Simulation summary

According to EAM (force field), WCoAl10 (R-3) has a lowest optical phonon at the zone centre (negative if imaginary) of 58.51 cm⁻¹.
According to PBE, Ga4PAs2Sb (Pm) (with the lattice vectors of In4PAs2Sb) has a lowest optical phonon at the zone centre (negative if imaginary) of 59.50 cm⁻¹.
According to MACE-MPA-0+D3(BJ) (machine-learned potential), Zn5C2Te (P-62m) has a lowest optical phonon at the zone centre (negative if imaginary) of 36.35 cm⁻¹.
At the PBEsol level, β-SbO2 (C2/c) (-1.5% [100] uniaxial strain) shows a lowest optical phonon at the zone centre (negative if imaginary) of 84.66 cm⁻¹.
At the SevenNet-l3i5 (machine-learned potential) level, PtV2P2Br2 (C2/m) shows a lowest optical phonon at the zone centre (negative if imaginary) of 70.46 cm⁻¹.
At the SevenNet-0 (machine-learned potential) level, zinc-blende GaAs (F-43m) (biaxially strained by -1.5% in the (001) plane) shows a lowest optical phonon at the zone centre (negative if imaginary) of 219.4 cm⁻¹.
At the PET-OMat-S (machine-learned potential) level, WMoGe2Si2 (P4mm) shows a lowest optical phonon at the zone centre (negative if imaginary) of 131.1 cm⁻¹.
At the SevenNet-l3i5 (machine-learned potential) level, NaMgSb (P4/nmm) (biaxially strained by -3.6% in the (001) plane, cell otherwise fixed) shows a lowest optical phonon at the zone centre (negative if imaginary) of 66.48 cm⁻¹.
At the PET-MAD-S 1.6 (machine-learned potential) level, B3AlP2Sb2 (Amm2) shows a lowest optical phonon at the zone centre (negative if imaginary) of 73.79 cm⁻¹.
According to PET-OMat-S (machine-learned potential), CuCrS2 (R3m) (biaxially strained by +1% in the (0001) plane) has a lowest optical phonon at the zone centre (negative if imaginary) of 78.83 cm⁻¹.
At the r2SCAN+rVV10 level, AlB2N3 (Fmm2) (pressurized to 2 GPa) shows a lowest optical phonon at the zone centre (negative if imaginary) of -98.76 cm⁻¹.
According to r2SCAN, an ultrathin sheet of WSeTe (biaxial in-plane strain ε = +4.8%) has a lowest optical phonon at the zone centre (negative if imaginary) of 134.9 cm⁻¹.
At the r2SCAN level, InAl3 (P-6m2) (on the lattice of CdAl3) shows a lowest optical phonon at the zone centre (negative if imaginary) of 50.76 cm⁻¹.
According to PET-OMat-S (machine-learned potential), MgCd3Se2Te2 (P3m1) has a lowest optical phonon at the zone centre (negative if imaginary) of 15.85 cm⁻¹.
According to GFN1-xTB (tight binding), InGa2P3 (P3m1) (biaxially strained by -3.6% in the (11-20) plane, cell otherwise fixed) has a lowest optical phonon at the zone centre (negative if imaginary) of 39.74 cm⁻¹.
According to PET-OMAD-S (machine-learned potential), Ta4GeC3 (P-43m) (+0.5% uniaxial strain along [001]) has a lowest optical phonon at the zone centre (negative if imaginary) of 62.90 cm⁻¹.
At the PBEsol level, GeCO4 (P2) shows a lowest optical phonon at the zone centre (negative if imaginary) of 64.49 cm⁻¹.
At the PBE level, rutile-type ZrO2 (biaxially strained by +2.4% in the (001) plane) shows a lowest optical phonon at the zone centre (negative if imaginary) of 114.1 cm⁻¹.
At the r2SCAN level, MoNi (P4/mmm) shows a lowest optical phonon at the zone centre (negative if imaginary) of 182.5 cm⁻¹.
At the PBEsol level, MgZn3O4 (Amm2) (-3.6% uniaxial strain along [010]) shows a lowest optical phonon at the zone centre (negative if imaginary) of 76.09 cm⁻¹.
At the LDA level, TiAsCl (P3m1) (biaxially strained by +0.5% in the (0001) plane) shows a lowest optical phonon at the zone centre (negative if imaginary) of 152.7 cm⁻¹.
At the PBE level, ordered Cd0.75Zn0.25Se (P-43m) shows a lowest optical phonon at the zone centre (negative if imaginary) of 40.37 cm⁻¹ and a birefringence (extraordinary less ordinary index) of 0.000.
According to PBEsol, VCoSi (F-43m) (-3% biaxial strain in the (001) plane, other dimensions held) has a lowest optical phonon at the zone centre (negative if imaginary) of 328.8 cm⁻¹.
At the LAK level, lonsdaleite Si (biaxially strained by -1% in the (10-10) plane) shows a lowest optical phonon at the zone centre (negative if imaginary) of 128.2 cm⁻¹.
At the PBEsol level, 4H-SiC (P63mc) (biaxially strained by -1% in the (11-20) plane) shows a lowest optical phonon at the zone centre (negative if imaginary) of 187.2 cm⁻¹ and a mean electronic relative permittivity of 7.169. When unstrained SiC (4H, P63mc) is measured, the electronic permittivity is 6.56 (in the basal plane).
According to PET-OMat-S (machine-learned potential), HfWO5 (Pm) has a lowest optical phonon at the zone centre (negative if imaginary) of 27.73 cm⁻¹.
According to PBE, Ba2YNbO6 (Fm-3m) has a lowest optical phonon at the zone centre (negative if imaginary) of -89.52 cm⁻¹.
According to PET-OMat-S (machine-learned potential), PrVO2S (P4/mmm) has a lowest optical phonon at the zone centre (negative if imaginary) of -199.5 cm⁻¹.
At the PBEsol level, rock-salt ZrN (Fm-3m) (biaxially strained by +1.5% in the (001) plane) shows a lowest optical phonon at the zone centre (negative if imaginary) of 459.0 cm⁻¹.
At the PET-MAD-S 1.6+D3(BJ) (machine-learned potential) level, W2Mo2S5Se3 (P3m1) (biaxially strained by +3.6% in the (0001) plane) shows a lowest optical phonon at the zone centre (negative if imaginary) of 12.28 cm⁻¹.
According to PBE, GeSi3 (Pmn21) has a lowest optical phonon at the zone centre (negative if imaginary) of 77.51 cm⁻¹.
According to r2SCAN, Ru2AsSi (Fm-3m) has a lowest optical phonon at the zone centre (negative if imaginary) of 155.2 cm⁻¹.